Computed values

Na2GaBO4 (space group I-4) by SevenNet-l3i5 (machine-learned potential) → G_VRH 46.64 GPa, modulus of elasticity (Hill average) 120.7 GPa, single-crystal elastic constant C11 202.3 GPa, single-crystal elastic constant C12 46.76 GPa, single-crystal elastic constant C13 81.25 GPa, single-crystal elastic constant C33 96.92 GPa
rhombohedral Hf₃NbC₂N₂ (space group R3m, No. 160) by PET-OMat-S (machine-learned potential) → G_VRH 156.7 GPa, modulus of elasticity (Hill average) 388.1 GPa, single-crystal elastic constant C11 449.4 GPa, single-crystal elastic constant C12 135.2 GPa, single-crystal elastic constant C13 159.6 GPa, single-crystal elastic constant C33 418.6 GPa
tetragonal Sc₅As₄S (space group I4/mmm, No. 139) by PET-OMat-S (machine-learned potential) → G_VRH 53.25 GPa, modulus of elasticity (Hill average) 132.6 GPa, single-crystal elastic constant C11 152.3 GPa, single-crystal elastic constant C12 75.54 GPa, single-crystal elastic constant C13 30.90 GPa, single-crystal elastic constant C33 199.4 GPa
monoclinic MgSbTe₂Br (space group C2/m, No. 12), on the lattice of MgSbTe2I by PET-OMAD-S (machine-learned potential) → G_VRH 9.22 GPa, modulus of elasticity (Hill average) 23.18 GPa, isotropic Poisson ratio (VRH) 0.257, longitudinal wave speed cL in a polycrystal 2.367 km/s, isotropic aggregate VS 1.353 km/s, Debye temperature ΘD from the average sound velocity 141.4 K
orthorhombic Li₂NaTaSe₂S₂ (space group Fmm2, No. 42) by PET-MAD-S 1.6 (machine-learned potential) → G_VRH 8.40 GPa, modulus of elasticity (Hill average) 22.71 GPa, isotropic Poisson ratio (VRH) 0.352, longitudinal wave speed cL in a polycrystal 3.170 km/s, isotropic aggregate VS 1.515 km/s, Debye temperature ΘD from the average sound velocity 173.6 K
Ag7Cu (space group Fm-3m) by GFN1-xTB (tight binding) → G_VRH 22.91 GPa, modulus of elasticity (Hill average) 64.23 GPa, single-crystal elastic constant C11 128.4 GPa, single-crystal elastic constant C12 99.02 GPa, single-crystal elastic constant C44 30.85 GPa, isotropic Poisson ratio (VRH) 0.402
CrFe4Rh (space group F-43m) by SevenNet-0 (machine-learned potential) → G_VRH 64.72 GPa, modulus of elasticity (Hill average) 170.4 GPa, single-crystal elastic constant C11 236.0 GPa, single-crystal elastic constant C12 113.9 GPa, single-crystal elastic constant C44 67.29 GPa, isotropic Poisson ratio (VRH) 0.316
monoclinic Cd₅Zn₃S₇Te (space group Cm, No. 8) by Stillinger-Weber (force field) → G_VRH 34.59 GPa, modulus of elasticity (Hill average) 88.27 GPa, isotropic Poisson ratio (VRH) 0.276, longitudinal wave speed cL in a polycrystal 4.816 km/s, isotropic aggregate VS 2.678 km/s, Debye temperature ΘD from the average sound velocity 308.3 K
rhombohedral BeCd₆Se₅Te₂ (space group R3m, No. 160) by PET-MAD-S 1.6 (machine-learned potential) → G_VRH 16.21 GPa, modulus of elasticity (Hill average) 43.58 GPa, single-crystal elastic constant C11 69.75 GPa, single-crystal elastic constant C12 34.54 GPa, single-crystal elastic constant C13 32.18 GPa, single-crystal elastic constant C33 84.00 GPa
tetragonal Sr₂ZrTiN₄ (space group P4mm, No. 99) by PET-MAD-S 1.6 (machine-learned potential) → G_VRH 41.71 GPa, modulus of elasticity (Hill average) 111.8 GPa, single-crystal elastic constant C11 148.6 GPa, single-crystal elastic constant C12 135.6 GPa, single-crystal elastic constant C13 74.70 GPa, single-crystal elastic constant C33 179.3 GPa
AlInSi2S6 (space group P312) by PBEsol+D3 → G_VRH 24.88 GPa, modulus of elasticity (Hill average) 62.80 GPa, single-crystal elastic constant C11 147.2 GPa, single-crystal elastic constant C12 40.68 GPa, single-crystal elastic constant C13 11.65 GPa
monoclinic Cd₅Hg₃S₇Te (space group Cm, No. 8) by Stillinger-Weber (force field) → G_VRH 31.21 GPa, modulus of elasticity (Hill average) 79.92 GPa, isotropic Poisson ratio (VRH) 0.281, longitudinal wave speed cL in a polycrystal 4.107 km/s, isotropic aggregate VS 2.268 km/s, Debye temperature ΘD from the average sound velocity 254.2 K
Ba2IrRuIn4 (space group Amm2) by PET-OMat-S (machine-learned potential) → G_VRH 20.45 GPa, modulus of elasticity (Hill average) 53.40 GPa, isotropic Poisson ratio (VRH) 0.306, longitudinal wave speed cL in a polycrystal 3.060 km/s, isotropic aggregate VS 1.619 km/s, Debye temperature ΘD from the average sound velocity 178.9 K
Cr5Ni3 (space group Cmmm) by MACE-MPA-0 (machine-learned potential) → G_VRH 79.31 GPa, modulus of elasticity (Hill average) 208.4 GPa, isotropic Poisson ratio (VRH) 0.314, longitudinal wave speed cL in a polycrystal 6.045 km/s, isotropic aggregate VS 3.150 km/s, Debye temperature ΘD from the average sound velocity 467.3 K
cubic Hg₂CaGe (space group Fm3̄m, No. 225) by HSEsol (remark: doubtful: the cell is unstable against strain in DFT) → G_VRH 6.19 GPa, modulus of elasticity (Hill average) 17.90 GPa, single-crystal elastic constant C11 56.94 GPa, single-crystal elastic constant C12 54.67 GPa, single-crystal elastic constant C44 15.61 GPa, isotropic Poisson ratio (VRH) 0.446
monoclinic AgCu (space group P2₁/m, No. 11) by EAM (force field) → G_VRH 34.15 GPa, modulus of elasticity (Hill average) 94.11 GPa, isotropic Poisson ratio (VRH) 0.378, longitudinal wave speed cL in a polycrystal 4.213 km/s, isotropic aggregate VS 1.868 km/s, Debye temperature ΘD from the average sound velocity 257.1 K
orthorhombic Rb₂MgPo₂ (space group Ibam, No. 72) by PET-MAD-S 1.6 (machine-learned potential) → G_VRH 8.10 GPa, modulus of elasticity (Hill average) 20.69 GPa, isotropic Poisson ratio (VRH) 0.278, longitudinal wave speed cL in a polycrystal 2.366 km/s, isotropic aggregate VS 1.313 km/s, Debye temperature ΘD from the average sound velocity 123.9 K
CsRbOsO4 (space group I-4) by DFT (r2SCAN) → G_VRH 2.77 GPa, modulus of elasticity (Hill average) 7.85 GPa, single-crystal elastic constant C11 27.11 GPa, single-crystal elastic constant C12 12.83 GPa, single-crystal elastic constant C13 11.52 GPa
monoclinic Cs₄MgCdPb₂ (space group C2/m, No. 12) by DFT (PBEsol) → G_VRH 4.86 GPa, modulus of elasticity (Hill average) 12.70 GPa, isotropic Poisson ratio (VRH) 0.307, longitudinal wave speed cL in a polycrystal 1.886 km/s, isotropic aggregate VS 0.996 km/s
tetragonal ScAuHg (space group P4/mmm, No. 123) by PET-OMAD-S (machine-learned potential) → G_VRH 32.35 GPa, modulus of elasticity (Hill average) 87.79 GPa, single-crystal elastic constant C11 120.2 GPa, single-crystal elastic constant C12 101.1 GPa, single-crystal elastic constant C13 79.44 GPa, single-crystal elastic constant C33 161.9 GPa
rhombohedral ordered Sn₁.₅Ge₃.₅C₃ (space group R3m, No. 160) by MACE-MPA-0 (machine-learned potential) → G_VRH 18.77 GPa, modulus of elasticity (Hill average) 52.75 GPa, single-crystal elastic constant C11 161.4 GPa, single-crystal elastic constant C12 70.06 GPa, single-crystal elastic constant C13 63.72 GPa, single-crystal elastic constant C33 124.9 GPa
orthorhombic Mg₃MnO₄ (space group Cmmm, No. 65) by PET-OMat-S (machine-learned potential) → G_VRH 96.61 GPa, modulus of elasticity (Hill average) 236.8 GPa, isotropic Poisson ratio (VRH) 0.226, longitudinal wave speed cL in a polycrystal 8.326 km/s, isotropic aggregate VS 4.956 km/s, Debye temperature ΘD from the average sound velocity 755.1 K
tetragonal Be₄ZnTe₅ (space group I4̄m2, No. 119) by GFN1-xTB (tight binding) → G_VRH 48.66 GPa, modulus of elasticity (Hill average) 121.3 GPa, single-crystal elastic constant C11 156.7 GPa, single-crystal elastic constant C12 26.36 GPa, single-crystal elastic constant C13 56.42 GPa, single-crystal elastic constant C33 125.1 GPa
orthorhombic Co₃Pt₃NiSn (space group Amm2, No. 38) by SevenNet-l3i5 (machine-learned potential) → G_VRH 59.37 GPa, modulus of elasticity (Hill average) 162.5 GPa, isotropic Poisson ratio (VRH) 0.368, longitudinal wave speed cL in a polycrystal 4.545 km/s, isotropic aggregate VS 2.075 km/s, Debye temperature ΘD from the average sound velocity 287.9 K